Within r2SCAN meta-GGA, In$_{\mathrm{i}}^{×}$ in ZnInGaSe$_3$Te (space group P1) (35-atom cell, μ$_i$ = μ$_i$(pure element)) is found to have a defect formation energy of 2.2 eV.
V$_{\mathrm{Hf}}^{×}$ in HfZr$_2$TaN$_4$ (space group P3m1) (32-atom cell, μ$_i$ = μ$_i$(pure element)) was studied in r2SCAN meta-GGA, where its defect formation energy equals 2.4 eV.